DFT results

DFT-PBE predicts that silver metavanadate (R32) has a density of 1.14 g/cm3, a formation energy with respect to competing phases of 48 meV atom⁻¹ and a cohesive energy of 5.10 eV per atom. In experiments on AgVO3 (orthorhombic), the density is 5200 kg/m³. DFT-r2SCAN predicts that BeCa2N2 (I4/mmm) has a formation enthalpy of -1.15 eV per atom. DFT-r2SCAN gives RuRbClF4 (Ima2) an average volume per atom of 19.5 Å3/atom. DFT-r2SCAN predicts that TlAgLu (P-62m) has an average volume per atom of 22.5 Å3/atom. DFT-r2SCAN gives Ta4GeAs3 (P-6m2) a bulk elastic modulus of 176 GPa. DFT-r2SCAN gives Al8Cr (P-31m) a formation enthalpy of -0.05 eV per atom. DFT-r2SCAN predicts that tetragonal LaVO4 (I41/amd) has a density of 4.62 g/cm3, a formation energy with respect to competing phases of -172 meV atom⁻¹ and a cohesive energy of 6.61 eV per atom. PBE0 predicts that KAtF4 (I4/mcm) has a net magnetization of 0.00 μ_B/atom. r2SCAN+rVV10 predicts that Ba2YOsO6 (Fm-3m) has a formation enthalpy of -2.84 eV per atom. r2SCAN+rVV10 gives K2LuReH6 (Fm-3m) a calculated minimum direct energy gap of 1.15 eV. DFT-r2SCAN predicts that Pt3Ru3U2 (Pmmm) has a net magnetization of 0.02 μ_B/atom. DFT-r2SCAN gives ScMn2Co3 (R-3m) a density of 6.59 g/cm3, a cohesive energy of 4.11 eV per atom and a total DOS at the Fermi energy of 0.468 per eV per atom.